Calculated properties

compound	system	theory	remark	smallest-magnitude principal value of the ⁵¹V hyperfine tensor [MHz]	intermediate-magnitude principal value of the ⁵¹V hyperfine tensor [MHz]	largest-magnitude principal value of the ⁵¹V hyperfine tensor [MHz]	core part of the ⁵¹V Fermi-contact hyperfine constant A_FC [MHz]
diamond cubic Si	vanadium interstitial, charge 0, spin 5/2, about Td symmetry, nucleus: V with 10 Si at 2.49 to 2.73 Å, part of the defect and with the most spin	HSE	transition-metal guests' couplings missed their lab check; the ground state is unsure; the orbital term is left out, and may be large	-46.5	-46.5	-46.5	-140